First-principles data

| compound | space group | system | method | remark | result | measured |
|---|---|---|---|---|---|---|
| orthorhombic germanium oxide | Ima2, #46 | - | PBE+D3 | doubtful: it includes the strain energy of another functional's geometry | heat of formation -1.59 eV atom⁻¹ | GeO2 (phase not stated): formation enthalpy -580 kJ/mol, or -2.004 eV/atom (298 K) |
| tetragonal Cd2Ta3 | P4/mbm, #127 | - | DFT-PBEsol | - | DOS within ~0.2 eV of EF 0.798 states/eV per atom | - |
| BiTiO3 | R-3c | - | DFT-r2SCAN | - | heat of formation -2.17 eV atom⁻¹ | - |
| trigonal Ga2AlN3 | P3m1, #156 | ordered P3m1 structure with 33% unlike-atom pairs | PET-OMAD-S (machine-learned potential) | - | heat of formation -0.90 eV atom⁻¹ | - |
| Sn2PbSi | P21/m | - | DFT-r2SCAN | - | DOS within ~0.2 eV of EF 0.070 states/eV per atom | - |
| CuGe2SnO5 | P3m1 | - | r2SCAN+rVV10 | - | DOS within ~0.2 eV of EF 0.209 states/eV per atom; spin polarisation near the Fermi level -35.97 %; maximum site-projected spin moment 0.152 Bohr magnetons | - |
| tetragonal Nb2Cu | P4/mmm, #123 | - | DFT-PBE | - | DOS within ~0.2 eV of EF 0.716 states/eV per atom; mean carrier speed at the Fermi energy 4.370 10⁵ m/s | - |
| tetragonal ordered CdSe0.8Te0.2 | I-4m2, #119 | - | DFT-PBEsol | - | heat of formation -0.52 eV atom⁻¹ | - |
| hcp copper | P6_3/mmc, #194 | (0001) in-plane biaxial strain of -1.6% | SevenNet-0 (machine-learned potential) | - | strain energy Es 4.215 meV atom⁻¹; ⟨σ∥⟩ (tension positive) -3.714 GPa | - |
| hexagonal ordered Hf0.5Zr0.5N | P-6m2, #187 | (0001) in-plane biaxial strain of -1.6% | PET-OMat-S (machine-learned potential) | - | strain energy Es 10.49 meV atom⁻¹; ⟨σ∥⟩ (tension positive) -8.928 GPa | - |
| BiTaO4 | Cmmm | - | mBJ | - | hole eff. mass (directional harmonic avg.) 0.467 m0 | - |
| cubic TaRu2Ag | Fm-3m, #225 | - | DFT-PBE | - | heat of formation 0.13 eV atom⁻¹ | - |